{"compound": "LiP₂Pd₂Sm", "space_group": "P3̄m1", "method": "PBEsol", "mass per unit volume [g/cc]": 7.478, "avg. NN distance r_NN [Å]": 2.533, "lattice parameter a [Å]": 4.100, "lattice constant c [Å]": 6.592, "average of the 7 shortest interatomic distances from the Pd site [Å]": 2.507}
{"compound": "O₂TlYb", "space_group": "R3̄m", "method": "HSE06", "mass per unit volume [g/cc]": 10.56, "avg. NN distance r_NN [Å]": 2.406, "lattice parameter a [Å]": 3.391, "lattice constant c [Å]": 19.40, "average of the 6 shortest interatomic distances from the Tl site [Å]": 2.902}
{"compound": "F₆HgMgNa₂", "space_group": "R3", "system": "ordering with R3 symmetry, 77% of pairs unlike", "method": "HSE06", "mass per unit volume [g/cc]": 4.728, "avg. NN distance r_NN [Å]": 2.079, "lattice parameter a [Å]": 5.640, "lattice constant c [Å]": 29.45}
{"compound": "Cr₁₀MoW", "space_group": "P1̄", "method": "r2SCAN", "mass per unit volume [g/cc]": 9.110, "avg. NN distance r_NN [Å]": 2.469, "lattice parameter a [Å]": 4.792, "b [Å]": 5.799, "lattice constant c [Å]": 6.317, "average of the 14 shortest interatomic distances from the Mo site [Å]": 2.695}
{"compound": "AlNb₃Ru₄", "space_group": "R3̄m", "method": "PBEsol", "mass per unit volume [g/cc]": 9.891, "avg. NN distance r_NN [Å]": 2.653, "lattice parameter a [Å]": 4.364, "lattice constant c [Å]": 21.68, "average of the 14 shortest interatomic distances from the Al site [Å]": 2.841}
{"compound": "Co5PdFe2", "space_group": "R3m", "method": "r2SCAN", "mass per unit volume [g/cc]": 9.047, "avg. NN distance r_NN [Å]": 2.498, "lattice parameter a [Å]": 2.561, "lattice constant c [Å]": 49.73, "average of the 12 shortest interatomic distances from the Fe site [Å]": 2.579}
{"compound": "TiV2CrN4", "space_group": "R3m", "method": "PBEsol", "mass per unit volume [g/cc]": 6.190, "avg. NN distance r_NN [Å]": 2.040, "lattice parameter a [Å]": 2.926, "lattice constant c [Å]": 27.97, "average of the 6 shortest interatomic distances from the V site [Å]": 2.050}
{"compound": "Sr2ZrPdO6", "space_group": "P4/mmm", "system": "P4/mmm order with 33% unlike pairs", "method": "r2SCAN", "mass per unit volume [g/cc]": 5.806, "avg. NN distance r_NN [Å]": 2.161}
{"compound": "Ge₃MoS₄Se₄", "space_group": "P3m1", "method": "rev-vdW-DF2", "mass per unit volume [g/cc]": 5.030, "avg. NN distance r_NN [Å]": 2.493, "lattice parameter a [Å]": 3.482, "lattice constant c [Å]": 23.84, "average of the 6 shortest interatomic distances from the Ge site [Å]": 2.511}
{"compound": "Fe₆GaGe₂", "space_group": "P6̄2m", "method": "PBEsol", "mass per unit volume [g/cc]": 8.560, "avg. NN distance r_NN [Å]": 2.430, "lattice parameter a [Å]": 6.774, "lattice constant c [Å]": 2.685, "average of the 9 shortest interatomic distances from the Ga site [Å]": 2.454}
{"compound": "BaPtPb3", "space_group": "I4mm", "method": "r2SCAN", "mass per unit volume [g/cc]": 10.54, "avg. NN distance r_NN [Å]": 2.940, "lattice parameter a [Å]": 5.094, "lattice constant c [Å]": 11.58, "average of the 5 shortest interatomic distances from the Pt site [Å]": 2.770}
{"compound": "BaSr3O4", "space_group": "Pm-3m", "method": "HSE06", "mass per unit volume [g/cc]": 5.286, "avg. NN distance r_NN [Å]": 2.632, "lattice parameter a [Å]": 5.264, "average of the 6 shortest interatomic distances from the Ba site [Å]": 2.632}